Simulation summary

PBEsol gives SnSi₃O₈ in Pmmm (-2% (001) biaxial strain) an effective mass of electrons of 0.39 m0.
PW91 gives Lu₃C₂I in P-3m1 an effective mass of electrons of 0.28 m0.
PBEsol gives Sr₂SeSO₂ in Cc (biaxially strained by +3% in the (001) plane, cell otherwise fixed) an effective mass of electrons of 0.79 m0.
PBEsol gives Hf₂GeSiO₈ in Cmmm an effective mass of electrons of 0.40 m0.
PW91 gives a two-dimensional structure of germanium monophosphide (biaxial strain ε∥ = -2.4%) (remark: doubtful) an effective mass of electrons of 0.84 m0.
r2SCAN gives Zn₃MgO₄ in P3m1 (+1.6% (0001) biaxial strain) an effective mass of electrons of 0.24 m0.
LDA predicts that Pt₂Sn₂S₇Se in P3m1 (-2.25% (0001) biaxial strain) has an effective mass of electrons of 0.39 m0.
LDA predicts that Hf₂MgO₅ in Cmcm (pressurized to 7.5 GPa) has an effective mass of electrons of 1.49 m0.
PBE+D3(BJ) predicts that Ge₃Si₃N₈ in C2 has an effective mass of electrons of 0.43 m0.
PBEsol gives ZrAl₂PbO₆ in I-42m an effective mass of electrons of 0.93 m0.
vdW-DF-C09 gives PbZrBa₂O₆ in P4/mmm (biaxially strained by +1% in the (110) plane, cell otherwise fixed) an effective mass of electrons of 0.27 m0.
r2SCAN gives LaYO3 in P3m1 (+1.5% biaxial strain in the (10-10) plane) an effective mass of electrons of 1.03 m0.
r²SCAN+rVV10 predicts that zirconium chloride in P2/c (remark: doubtful) has an effective mass of electrons of 3.12 m0.
PBEsol gives Sr2GaSbO6 in P4/mbm an effective mass of electrons of 0.27 m0.
PBEsol predicts that Al₂GaInO₆ in R3 (-2.4% uniaxial strain parallel to [0001]) has an effective mass of electrons of 0.31 m0.
r2SCAN predicts that delafossite copper tantalum nitride (remark: doubtful) has an effective mass of electrons of 0.35 m0.